Task: estimate the DFT (PBEsol) result for Al2GaAs3 (space group I-4m2).
Answer: cell volume per atom 23.0 A^3/atom

Q: What does DFT (PBEsol) give for Sn3GeSi8 (space group P1)?
A: The cell volume per atom is 23.4 A^3/atom.

Task: estimate the AM05 result for Sn3SiGe4 (space group Fmm2).
Answer: cell volume per atom 27.0 A^3/atom

Q: What does MS2 give for NaLiNb2O6 (space group R3)?
A: The cell volume per atom is 11.6 A^3/atom.